Computed values

tetragonal PtPdNi₂Si₂ (P4mm), Al_{Ni} center, substitution level 1/8 / r2SCAN / electronic DOS in a window of about ±0.4 eV centered on the Fermi energy 0.343 states/eV per atom
trigonal HfZr₂S₆ (P-3m1), neutral Zr_{Hf} center, 36-atom host supercell / r2SCAN / average outward breathing displacement of the defect's nearest neighbours 0.018 angstrom / maximum displacement of a host atom from its unrelaxed position 0.033 angstrom
monoclinic NiC₄N₂H₈O₄ (C2/m), atomically thin sheet, 1-layer slab / r2SCAN / net magnetic moment μ 0.11 Bohr magnetons per atom
tetragonal BaGa₃Al (I4mm) / r2SCAN / electronic DOS in a window of about ±0.2 eV centered on the Fermi energy 0.260 states/eV per atom
monoclinic Sr₂Pt₂Al₃ (C2/m) / BEEF-vdW (remark: doubtful: it includes the strain energy of another functional's geometry) / enthalpy of formation -0.78 eV per atom
monoclinic CsHgBrI₂ (P2₁/m) / PBEsol / enthalpy of formation -1.06 eV per atom
tetragonal Fe₃RhCo₂(110) surface (P4/mmm), 6.0 Å thick film / r2SCAN / net magnetic moment μ 2.28 Bohr magnetons per atom
6R-TaSe2 (R3m), Re substituting for Ta (site 2 of 2), 1 in 8 / r2SCAN / electronic DOS in a window of about ±0.4 eV centered on the Fermi energy 0.344 states/eV per atom
tetragonal TaNi₂Al₂Ge (I4/mmm) / HSEsol (remark: doubtful: the cell and its end members may not have kept one structure) / energy of mixing ΔE_mix (reference states: TaNi₂Al₃ and TaNi₂Ge₃, both in space group P4/mmm) -71.78 meV atom⁻¹
rhombohedral In₄Ga₃N₇ (R3m), neutral In_{Ga} center (site 1 of 3), 42-atom simulation cell, with respect to the elemental phases / r2SCAN+rVV10 / formation energy 0.76 eV
orthorhombic Sr₃MnN₃ (Cmcm), neutral V_{Sr} center (site 2 of 2), 28-atom host supercell / r2SCAN / net magnetic moment of the simulation cell (spin only) 0.001 Bohr magnetons / maximum local spin moment 1.431 Bohr magnetons
tetragonal CuAlSe₂ (P4₂/m), Cd_{Cu} center, substitution level 1/8 / HSE06 / ΔE_sub 0.84 eV